First-principles data

r²SCAN with independent particles and HSE06's gap, at 546 nm gives LiTiOF3 (space group Pc) (gap: HSE06, wavelength: 546, thickness: 500) a real part of the refractive index at 546 nm (provided the direct gap exceeds the photon energy) of 1.81 and a birefringence at 546 nm (if below the direct band gap) of 0.246.